First-principles data

CdZnSi2As4 [I-4, tetragonal] by PET-OMat-S (machine-learned potential) → enthalpy of formation -0.14 eV/atom
wurtzite magnesium selenide [P6_3mc, hexagonal], antimony at the magnesium position, 1 in every 24 substituted by r²SCAN+D3(BJ) (remark: doubtful: it includes the strain energy of another functional's geometry) → energy of substitution 4.45 eV
Ga8Te3Se4S [P1], As substituting for Te (site 1 of 3), 1 in 6 by r²SCAN+D3(BJ) (remark: doubtful: the moment doesn't fit the electron count, so bands are partly filled on this k-mesh) → calculated largest energy gap near the Fermi level 0.562 eV, calculated gap between the highest occupied and lowest unoccupied levels 0.000 eV
AgCu2 [P3_112, trigonal] by HSEsol → DOS within ~0.2 eV of EF 0.194 states/eV per atom
CdHgSeTe(11-20) surface [R3m, rhombohedral], 8.9 Å slab by PET-MAD-S 1.6 (machine-learned potential) → surface energy 0.22 J/m^2
AuInSn [F-43m, cubic], neutral antisite indium on the gold sublattice, 24-atom simulation cell by WC (remark: doubtful) → DOS within ~0.4 eV of EF 0.366 states/eV per atom
Pd3Cu [P63/mmc] by EAM (force field) → c44 35.15 GPa, Poisson's ratio (Voigt–Reuss–Hill average) 0.375, polycrystalline longitudinal elastic wave velocity vl 4.611 km/s, transverse wave speed cT in a polycrystalline solid 2.063 km/s, ΘD (elastic) 286.2 K
Cs2OsCl5Br(100) surface [I4mm, tetragonal], 3.6 Å slab by HSE → maximum local spin moment 1.427 μ_B
Pb6STe5 [P-1] by r²SCAN+SOC → calculated gap between the highest occupied and lowest unoccupied levels 0.190 eV
Sc2InN3 [Pmmm, orthorhombic], neutral nitrogen interstitial, 24-atom supercell, elemental reference states by GGA-PBEsol → ΔEf 3.15 eV
ZnVO3(001) surface [P-1, triclinic], 5.0 Å slab by MS1 → net spin moment 0.20 Bohr magnetons per atom
tungsten digermanide [I4/mmm, tetragonal], copper at the germanium position, 1 in every 18 substituted by GGA-PBEsol → cell length a 3.292 Å, lattice constant c 8.204 Å, average nearest-neighbor distance at the 10-coordinate dopant site 2.683 Å, ΔV_atom/V_atom -0.628 %